Computed values

Compound  Space group  Case  Theory  Result
Ba3Hf4Ta4O21  P3c1  temperature: 300, mass of: Ba, mass: 23.0  Boltzmann equation in r2SCAN, with Ba's mass set to 23  average phonon linewidth-to-frequency ratio at room temperature from the r2SCAN Boltzmann transport equation with the mass of one element modified 4.43 %; off-diagonal share of the phonon thermal conductivity at room temperature from r2SCAN Boltzmann transport with one atomic species assigned a different mass 52.06 %; four-phonon contribution to the total scattering rate of heat-carrying phonons at room temperature with one element's mass modified (BTE, r2SCAN) 15.2 %; Λ_50 at room temperature (phonon BTE, r2SCAN, mass of one element changed) 14.3 nm
MgBeMn₂Al₄Mo₃O₁₆  P3m1  temperature: 300, mass of: Mo, mass: 40.0  Boltzmann equation in r2SCAN, with Mo's mass set to 40  average phonon linewidth-to-frequency ratio at room temperature from the r2SCAN Boltzmann transport equation with the mass of one element modified 0.99 %; off-diagonal share of the phonon thermal conductivity at room temperature from r2SCAN Boltzmann transport with one atomic species assigned a different mass 4.28 %; four-phonon contribution to the total scattering rate of heat-carrying phonons at room temperature with one element's mass modified (BTE, r2SCAN) 4.0 %; Λ_50 at room temperature (phonon BTE, r2SCAN, mass of one element changed) 91.6 nm
CuInCr4S8  F-43m  temperature: 300, mass of: In, mass: 63.5  Boltzmann equation in r2SCAN, with In's mass set to 63.5  average phonon linewidth-to-frequency ratio at room temperature from the r2SCAN Boltzmann transport equation with the mass of one element modified 0.81 %; off-diagonal share of the phonon thermal conductivity at room temperature from r2SCAN Boltzmann transport with one atomic species assigned a different mass 1.56 %; four-phonon contribution to the total scattering rate of heat-carrying phonons at room temperature with one element's mass modified (BTE, r2SCAN) 6.0 %; Λ_50 at room temperature (phonon BTE, r2SCAN, mass of one element changed) 146.6 nm
AlVO2(OH)2  C2/m  temperature: 300, mass of: Al, mass: 52.0  Boltzmann equation in r2SCAN+rVV10, with Al's mass set to 52  average phonon linewidth-to-frequency ratio at room temperature from the r2SCAN Boltzmann transport equation with the mass of one element modified 0.77 %; off-diagonal share of the phonon thermal conductivity at room temperature from r2SCAN Boltzmann transport with one atomic species assigned a different mass 0.48 %; four-phonon contribution to the total scattering rate of heat-carrying phonons at room temperature with one element's mass modified (BTE, r2SCAN) 3.5 %; Λ_50 at room temperature (phonon BTE, r2SCAN, mass of one element changed) 90.7 nm
ZnCoS₂  P-4m2  temperature: 300, mass of: Co, mass: 55.9  Boltzmann equation in r2SCAN, with Co's mass set to 55.9  average phonon linewidth-to-frequency ratio at room temperature from the r2SCAN Boltzmann transport equation with the mass of one element modified 1.50 %; off-diagonal share of the phonon thermal conductivity at room temperature from r2SCAN Boltzmann transport with one atomic species assigned a different mass 0.20 %; four-phonon contribution to the total scattering rate of heat-carrying phonons at room temperature with one element's mass modified (BTE, r2SCAN) 18.7 %; Λ_50 at room temperature (phonon BTE, r2SCAN, mass of one element changed) 432.6 nm
chalcopyrite manganese germanium phosphide  -  temperature: 300, mass of: P, mass: 14.0  Boltzmann equation in r2SCAN, with P's mass set to 14  average phonon linewidth-to-frequency ratio at room temperature from the r2SCAN Boltzmann transport equation with the mass of one element modified 0.37 %; off-diagonal share of the phonon thermal conductivity at room temperature from r2SCAN Boltzmann transport with one atomic species assigned a different mass 0.89 %; four-phonon contribution to the total scattering rate of heat-carrying phonons at room temperature with one element's mass modified (BTE, r2SCAN) 8.5 %; Λ_50 at room temperature (phonon BTE, r2SCAN, mass of one element changed) 121.7 nm
In₂P₁₂N₂₁  C2/m  temperature: 300, mass of: In, mass: 24.3  Boltzmann equation in r2SCAN, with In's mass set to 24.3  average phonon linewidth-to-frequency ratio at room temperature from the r2SCAN Boltzmann transport equation with the mass of one element modified 1.12 %; off-diagonal share of the phonon thermal conductivity at room temperature from r2SCAN Boltzmann transport with one atomic species assigned a different mass 7.65 %; four-phonon contribution to the total scattering rate of heat-carrying phonons at room temperature with one element's mass modified (BTE, r2SCAN) 8.0 %; Λ_50 at room temperature (phonon BTE, r2SCAN, mass of one element changed) 118.4 nm
AgScSe₂  P3m1  temperature: 300, mass of: Ag, mass: 27.0  Boltzmann equation in r2SCAN, with Ag's mass set to 27  average phonon linewidth-to-frequency ratio at room temperature from the r2SCAN Boltzmann transport equation with the mass of one element modified 26.3 %
InCrS₃  R-3  temperature: 300, mass of: In, mass: 52.0  Boltzmann equation in r2SCAN, with In's mass set to 52  average phonon linewidth-to-frequency ratio at room temperature from the r2SCAN Boltzmann transport equation with the mass of one element modified 1.32 %; off-diagonal share of the phonon thermal conductivity at room temperature from r2SCAN Boltzmann transport with one atomic species assigned a different mass 3.67 %; four-phonon contribution to the total scattering rate of heat-carrying phonons at room temperature with one element's mass modified (BTE, r2SCAN) 5.3 %; Λ_50 at room temperature (phonon BTE, r2SCAN, mass of one element changed) 51.3 nm
orthorhombic chromium(III) vanadate  Cmcm  temperature: 300, mass of: Cr, mass: 27.0  Boltzmann equation in r2SCAN, with Cr's mass set to 27  average phonon linewidth-to-frequency ratio at room temperature from the r2SCAN Boltzmann transport equation with the mass of one element modified 0.62 %; off-diagonal share of the phonon thermal conductivity at room temperature from r2SCAN Boltzmann transport with one atomic species assigned a different mass 0.98 %; four-phonon contribution to the total scattering rate of heat-carrying phonons at room temperature with one element's mass modified (BTE, r2SCAN) 3.5 %; Λ_50 at room temperature (phonon BTE, r2SCAN, mass of one element changed) 72.7 nm
PdF2-type NiF2  Pa-3  temperature: 300, mass of: F, mass: 58.7  Boltzmann equation in r2SCAN, with F's mass set to 58.7  average phonon linewidth-to-frequency ratio at room temperature from the r2SCAN Boltzmann transport equation with the mass of one element modified 1.13 %; off-diagonal share of the phonon thermal conductivity at room temperature from r2SCAN Boltzmann transport with one atomic species assigned a different mass 4.71 %; four-phonon contribution to the total scattering rate of heat-carrying phonons at room temperature with one element's mass modified (BTE, r2SCAN) 8.5 %; Λ_50 at room temperature (phonon BTE, r2SCAN, mass of one element changed) 12.2 nm
high-pressure cubic palladium difluoride  -  temperature: 300, mass of: Pd, mass: 58.7  Boltzmann equation in r2SCAN, with Pd's mass set to 58.7  average phonon linewidth-to-frequency ratio at room temperature from the r2SCAN Boltzmann transport equation with the mass of one element modified 1.21 %; off-diagonal share of the phonon thermal conductivity at room temperature from r2SCAN Boltzmann transport with one atomic species assigned a different mass 3.47 %; four-phonon contribution to the total scattering rate of heat-carrying phonons at room temperature with one element's mass modified (BTE, r2SCAN) 11.6 %; Λ_50 at room temperature (phonon BTE, r2SCAN, mass of one element changed) 22.7 nm
Ru₅Os₄Ga₃Al₃Si₉  P-1  temperature: 300, mass of: Ga, mass: 76.3  Boltzmann equation in r2SCAN, with Ga's mass set to 76.3  average phonon linewidth-to-frequency ratio at room temperature from the r2SCAN Boltzmann transport equation with the mass of one element modified 1.08 %; off-diagonal share of the phonon thermal conductivity at room temperature from r2SCAN Boltzmann transport with one atomic species assigned a different mass 8.97 %; four-phonon contribution to the total scattering rate of heat-carrying phonons at room temperature with one element's mass modified (BTE, r2SCAN) 5.2 %; Λ_50 at room temperature (phonon BTE, r2SCAN, mass of one element changed) 69.7 nm
NaAlTe₂  P-1  temperature: 300, mass of: Na, mass: 132.9  Boltzmann equation in r2SCAN, with Na's mass set to 132.9  average phonon linewidth-to-frequency ratio at room temperature from the r2SCAN Boltzmann transport equation with the mass of one element modified 10.79 %
Mg₃VS₄  Pm-3m  temperature: 300, mass of: V, mass: 24.3  Boltzmann equation in r2SCAN+rVV10, with V's mass set to 24.3  average phonon linewidth-to-frequency ratio at room temperature from the r2SCAN Boltzmann transport equation with the mass of one element modified 0.90 %; off-diagonal share of the phonon thermal conductivity at room temperature from r2SCAN Boltzmann transport with one atomic species assigned a different mass 2.00 %; four-phonon contribution to the total scattering rate of heat-carrying phonons at room temperature with one element's mass modified (BTE, r2SCAN) 16.0 %; Λ_50 at room temperature (phonon BTE, r2SCAN, mass of one element changed) 34.4 nm
vanadium(II) oxide  P6₃/mmc  temperature: 300, mass of: O, mass: 79.0  Boltzmann equation in r2SCAN, with O's mass set to 79  average phonon linewidth-to-frequency ratio at room temperature from the r2SCAN Boltzmann transport equation with the mass of one element modified 0.48 %; off-diagonal share of the phonon thermal conductivity at room temperature from r2SCAN Boltzmann transport with one atomic species assigned a different mass 0.44 %; four-phonon contribution to the total scattering rate of heat-carrying phonons at room temperature with one element's mass modified (BTE, r2SCAN) 8.1 %; Λ_50 at room temperature (phonon BTE, r2SCAN, mass of one element changed) 30.4 nm